{"compound": "ZnAuAg3", "space_group": "Cm", "method": "HSE", "remark": "doubtful: it includes the strain energy of another functional's geometry", "Au2Ag3–Zn2Ag3 mixing energy (C2/m endmembers as reference) [meV/atom]": -24.47}